[SevenNet-l3i5 (machine-learned potential)] tetragonal CuLiO (I4/mmm, #139): energy relative to the Cmme structure = -147.3 meV/atom
[DFT (PBEsol)] cubic MoTi (Pm-3m, #221) (remark: doubtful: it includes the strain energy of another functional's geometry): energy relative to the Cmme structure = -20.34 meV/atom
[MACE-MPA-0 (machine-learned potential)] trigonal Fe2Ni (P-3m1, #164): energy relative to the Cmme structure = 51.68 meV/atom
[WC] InSn (P63/mmc) (remark: doubtful: it includes the strain energy of another functional's geometry): energy relative to the Cmme structure = 80.97 meV/atom
[MACE-MPA-0 (machine-learned potential)] rhombohedral NbW (R-3m, #166): energy relative to the Cmme structure = 385.0 meV/atom